Simulation summary

According to PET-OMat-S (machine-learned potential), NbP₂Ta (P6̄m2) (remark: without LO-TO splitting) has an ω_max(Γ) of 407 cm^-1.
According to PBE+D3, fluorite-type Al₂Cu (under 10 GPa pressure) (remark: without LO-TO splitting) has an ω_max(Γ) of 337 cm^-1.